DFT results

compound  method  remark  Mn–V pair migration energy along [11̄0] (Cu sites) [eV]  Mn–V pair migration energy along [113̄] (Cu sites) [eV]  Em^[11̄0] (Mn interstitial/interstitialcy) [eV]
Mn diffusion along the Σ11 (332)[1-10] symmetric tilt grain boundary in fcc Cu  PBEsol  the same calculation in r2SCAN missed its lab check  0.95  1.44  0.87